First-principles data

compound; case; theory; remark; E_seg vs. substitutional solute in bulk Ru (E_seg < 0: segregation favored) [eV]
As solute atom at the [0001]-tilt Σ7 (21-30) symmetric GB in hexagonal close-packed Ru; solute on the Ru site 1.1 Å away from the interface plane, boundary area of 0.61 nm² per solute atom; r2SCAN; this method missed its lab check; -0.99
Mn at the coincidence interface of Ru(0001) with N-terminated WC-type TaN(0001); substituting on the most open Ru site, one solute atom per 1.01 nm², matched at 16:13 surface cells, rotated by 13.9°, TaN strained by 2.2% and 2.2%; r2SCAN; "not checked against measurements; an idealized interface, with no sites tried inside the TaN"; -0.16